compound, system, method, remark, result
rutile TiO2, "Ni substitutional on Ti, charge +1, spin 1/2, about C1 symmetry, nucleus: Ti with 6 O at 1.82 to 2.24 Å, 2.24 Å from the atom with the most spin", HSE06, hardly checked against measurements for such a metal; this charge is never the stable one; the ground state is unsure, isotropic HFCC of titanium-47 2.03 MHz; dipolar hyperfine constant T for ⁴⁷Ti (A∥ = a_iso + 2T) -0.08 MHz
dehydroxylated α-quartz SiO2(0001) with a siloxane-bridge termination, "band of the symmetric N-C stretch of CH3 bonded to N (mixed with the rock of CH3 bonded to N; Si-N stretch of N bonded to two C and Si; one mode per cell) at the reacting site after the step SiMe3(NMe2) → SiMe3* + NMe2*, 1.4 nm² cell", PBEsol, "not checked against measurements; the product may have lower forms; rough, from few k-points", IR band intensity per simulation cell (sum over both field directions parallel to the surface) 22 km/mol
amorphous Si40O40N18C10H14 cell representing SiOCN with 11 at.% H, "reaction Si-O + HBr → Si-Br + H-O of one molecule with one Si-O bond, at one 1.63 Å bond picked for a low transition state, with the attacked Si bonded to 4 O, and the leaving O to 2 Si at an angle of 144° to the bond, with the molecule beside it, before it reacts", r²SCAN+rVV10, the glass is a bond-switching model, distance of the departing oxygen atom from the attacked silicon atom 1.63 angstrom; internuclear distance r between the attacked silicon and the bromine of the attacking molecule 4.31 angstrom; distance of the transferred hydrogen atom from the molecule's bromine atom 1.44 angstrom; r(leaving O···transferred H) 5.15 angstrom
reaction Ni(iPr-dad)2* + O* → Ni(CH3CH(CH3)NCHCHNC(CH3)CH3)(iPr-dad)* + OH* on Ni(111), "iPr-dad: 1,4-diisopropyl-1,4-diazabutadiene", optB88-vdW//rev-vdW-DF2, "this method puts whole depositions too far uphill; close to its periodic image, so may depend on the cell's size", energy of reaction with all species adsorbed separately -0.54 eV